| Formula | Space group | Method | Thin-film extinction coefficient (k) at λ = 365 nm | Film refractive index at 365 nm |
|---|---|---|---|---|
| perovskite-type YRh₃B | Pm-3m | r2SCAN+rVV10, with independent particles | 2.54 | 2.15 |
| hexagonal MgMoN₂ | P6₃/mmc | r2SCAN with the gap of HSE06, with independent particles | 1.12 | 3.97 |
| tetragonal Li₄CuAgSb₂ | I-42d | r2SCAN+rVV10 with the gap of HSE06, with independent particles | 2.69 | 4.07 |
| tetragonal Ta₄Pd₅Sn₅ | I-4 | r2SCAN with the gap of HSE06, with independent particles | 2.65 | 2.85 |
| monoclinic HfZrC | C2/m | r2SCAN, with independent particles | 1.73 | 2.62 |
| NbIrSn | F-43m | r2SCAN with the gap of HSE06, with independent particles | 3.30 | 3.29 |
| rhombohedral TiNbO₂ | R-3m | r2SCAN+U, with independent particles | 2.21 | 1.78 |
| monoclinic AgCuGeSe₃ | Cc | r2SCAN with the gap of HSE06, with independent particles | 1.21 | 2.90 |
| orthorhombic ScIrTe₃ | Pca2₁ | r2SCAN, with independent particles | 2.27 | 2.78 |
| monoclinic Ag₂CuO₄ | P2₁ | r2SCAN+U with the gap of HSE06, with independent particles | 1.91 | 3.58 |
| monoclinic Ca₃Mg₂Al₄Si₄P₂ | C2/m | r2SCAN with the gap of HSE06, with independent particles | 2.43 | 3.97 |
| tetragonal ordered Ta₁.₅Nb₁.₅VIr₄Ge₄ | P-4 | r2SCAN with the gap of HSE06, with independent particles | 2.46 | 4.06 |
| hexagonal W₂OsN | P-6m2 | r2SCAN, with independent particles | 3.26 | 3.12 |
| rhombohedral Zr₂Os₃Sb₂ | R3m | r2SCAN with the gap of HSE06, with independent particles | 3.00 | 4.13 |
| orthorhombic Ti₃TaFe₂NiIrAs₄ | P222₁ | r2SCAN with the gap of HSE06, with independent particles | 2.72 | 3.99 |
| tetragonal TaVIr₂Ge₂ | P-4m2 | r2SCAN with the gap of HSE06, with independent particles | 2.55 | 3.75 |